Calculated properties

PBEsol gives Sc2GeS4 [Fd-3m] a bulk modulus K of 61 GPa.
PBEsol gives Fe$_3$Ti [Pm-3m] a density ρ of 7.804 g cm⁻³, an avg. NN distance r$_{NN}$ of 2.531 Å, a lattice parameter along the a axis of 3.579 Å and a mean Ti-site bond distance (CN = 12) of 2.531 Å.